MnPSe$_4$ [C2/m, #12]; rVV10; density of states N(E) averaged over approximately E$_F$ ± 0.2 eV: 0.249 states/eV per atom; spin polarization near E$_F$: -7.31 %; maximum spin magnetic moment on a single atom: 2.588 μB
HfAuIn(001) [Cmcm, #63], 8.4 Å film; r²SCAN; density of states N(E) averaged over approximately E$_F$ ± 0.2 eV: 0.462 states/eV per atom
cubic Zr2C [Fd-3m], (001) surface, 9.3 Å film; r²SCAN; density of states N(E) averaged over approximately E$_F$ ± 0.2 eV: 0.491 states/eV per atom
K$_3$NiO$_2$(100) [P4$_2$/mnm, #136], 12.0 Å film; GGA-PBEsol; density of states N(E) averaged over approximately E$_F$ ± 0.2 eV: 0.973 states/eV per atom; spin polarization near E$_F$: -95.40 %; maximum spin magnetic moment on a single atom: 0.834 μB
ZrTi2Ni9 [R-3m], (0001) surface, 6.2 Å film; GGA-PBEsol; density of states N(E) averaged over approximately E$_F$ ± 0.2 eV: 0.961 states/eV per atom
Ag$_4$Cu(100) [P4/nmm, #129], 8.6 Å film; GGA-PBEsol; density of states N(E) averaged over approximately E$_F$ ± 0.2 eV: 0.322 states/eV per atom
ScPdSi [Pnma], (001) surface, 7.5 Å film; HSE; density of states N(E) averaged over approximately E$_F$ ± 0.2 eV: 0.655 states/eV per atom
Zr2PdAl, (110) film, about 11 Å thick; r²SCAN; density of states N(E) averaged over approximately E$_F$ ± 0.2 eV: 0.685 states/eV per atom